DFT results

Pd$_{2}$NbZr$_{3}$ (P4/mmm, No. 123) by MACE-MPA-0 (machine-learned potential) (remark: without LO-TO splitting) => highest optical phonon frequency at Γ 185 1/cm
AuNO$_{2}$F$_{6}$ (P2/m, No. 10), at 0.5 GPa by rVV10 (remark: without LO-TO splitting) => highest optical phonon frequency at Γ 2310 1/cm
CsRbHgF6 (P3m1) by PET-MAD-S 1.6 (machine-learned potential) (remark: without LO-TO splitting) => highest optical phonon frequency at Γ 454 1/cm
RbHgAuS2 (Cmme) by r²SCAN (remark: without LO-TO splitting) => highest optical phonon frequency at Γ 333 1/cm